r2SCAN+rVV10 gives the band of the O-H stretch of weakly hydrogen-bonded OH bonded to Si (the lower in wavenumber of 2 such; 2 modes per cell) at the reacting site before the step O-H* + SiMe3(NMe2) → O-SiMe3* + HNMe2 on hydroxylated (101) face of α-cristobalite SiO2 with 4.9 OH nm⁻² present as single silanols (A_cell = 1.6 nm²) (remark: such values missed their lab check in r2SCAN+rVV10; rough for a hydrogen-bonded group) an anharmonic wavenumber (Morse estimate) of 3499 cm-1. r2SCAN+rVV10 gives the band of the O-H stretch of hydrogen-bonded OH bonded to Ga and In (the higher in wavenumber of 2 such; one mode per cell) at the reacting site after the step O-H* + WF6 → O-WF5* + HF on amorphous InGaZnO4 with 6.9 OH per nm² (1.2 nm² cell) (remark: such values missed their lab check in r2SCAN+rVV10; one small patch, and a learned potential made the glass; the product may have lower forms; rough for a hydrogen-bonded group) an anharmonic wavenumber (Morse estimate) of 3435 cm-1. r2SCAN+rVV10 predicts that the band of the S-H stretch of hydrogen-bonded SH2 bonded to Zn (the higher in wavenumber of 2 such; one mode per cell) at the reacting site before the step S-H* + HfCl4 → S-HfCl3* + HCl on zinc-blende ZnS(110), with one H2S for each top Zn, a third of them split into SH and H (1.2 nm² cell) (remark: rough for a hydrogen-bonded group) has an anharmonic wavenumber (Morse estimate) of 2079 cm-1. r2SCAN+rVV10 gives the band of the N-H stretch of hydrogen-bonded NH bonded to two Si (one mode per cell) at the reacting site after the step N-H* + HfBr4 → N-HfBr3* + HBr on NH2/NH-terminated β-Si3N4(0001) (6.0 NH2 nm⁻², 6.0 NH nm⁻²) (A_cell = 1.5 nm²) (remark: such values missed their lab check in r2SCAN+rVV10; the product may have lower forms; rough for a hydrogen-bonded group) an anharmonic wavenumber (Morse estimate) of 2876 cm-1.